Simulation summary

The reaction O-H* + RuO4 → O-RuO3(OH)* on hydroxylated (1̄11) surface of monoclinic HfO₂ with terminal and bridging OH coverages of 2.3 and 2.3 nm⁻², respectively (10 Pa gas pressure, 1.31 nm² cell) was studied in transition-state theory on HSE06-D3(BJ)//r2SCAN+rVV10 (remark: r2SCAN+rVV10 missed its lab check on sticking probabilities; a lower path may exist; other bonds change too; the reference surface relaxed to a lower form; the surface rearranged as it relaxed), where its log10 of the reverse rate constant in s⁻¹ at 250 °C equals 6.6.
The reaction CoCp(CO)2 → Co(C5H5)(CO)* + CO (CoCp(CO)2 = dicarbonyl(cyclopentadienyl)cobalt) at a full inhibitor layer of (dimethylamino)trimethylsilane (bound by SiMe3(NMe2) + H* → SiC3H9* + C2H7N; 2.8 per nm²), less one molecule per cell, on amorphous SiO2 with 4.1 OH per nm² (1.45 nm² cell) was studied in r2SCAN+rVV10 (remark: not checked against measurements; one patch of a glass that a learned potential made; the slab has a lower form), where its reaction energy with the products still adsorbed, referenced to the separated reactants equals 1.55 eV and its net reaction energy with reactants and products at infinite separation equals 1.55 eV.
Within r2SCAN+rVV10, WCl5 adsorbed on TiN(111), with a full layer of O in the places of the next N, and H on one O in three (0.93 nm² cell) (remark: crowded by its periodic images; includes a surface proton's move; the adsorbed molecule is an ion) is found to have a shortest chlorine–hydrogen distance, from the molecule to the surface of 1.94 Å, a maximum fractional increase in the molecule's W-Cl bond length upon adsorption of 4 % and a net Bader charge on the adsorbed molecule of -0.59 e.
Triethylaluminium adsorbed on a full inhibitor layer of butanethiol (bound by BuSH → C4H9S* + ½ H2; 6.1 per nm²) on bare W(110) (1.48 nm² cell, gas at 10 Pa) was studied in transition-state theory on optB88-vdW//r2SCAN+rVV10 (remark: not checked against measurements; with estimated vibrations), where its log10(θ) at adsorption-desorption equilibrium for the intact molecule, 250 °C, reactions ignored equals -7.7.